crystal; space group; case; method; remark; result; observed
RbZn2BO3Br2; R32; -; r²SCAN; -; static dielectric constant 5; -
trigonal PbIrRuO6; P312; pressurized to 8 GPa; r²SCAN; -; volume 12 Å³ per atom; -
CaMg5Se6; C2/m; at 8 GPa; vdW-DF-C09; -; calculated smallest direct gap 2.963 eV; -
Pb3CdSnS5; R3m; +1% uniaxial strain along [0001]; GGA-PBEsol; without LO-TO splitting; highest zone-center phonon 241 cm⁻¹; -
trigonal Al3CuTi; P3m1; -; r2SCAN-L; -; volume 16 Å³ per atom; -
ideal β-cristobalite germanium dioxide; -; -; HSE; -; calculated band gap 5.0 eV; GeO2 (rutile, P42/mnm): band gap 4.68 eV
CaYSeS; R3m; +2.4% shear strain between [0001] and [1-100]; DFT-LDA; -; "density of states within about 0.2 eV of the Fermi level 0.335 states/eV per atom; mean Fermi velocity 6.499 10⁵ m/s; energy relative to the unstrained cell 2.790 meV/atom; shear stress 1.713 GPa"; -
monoclinic VNO; P21/c; -; PBEsol+DMFT; -; "largest lasting moment of a d shell in the paramagnet 0.000 μB; largest instantaneous moment of a d shell 1.510 μB"; -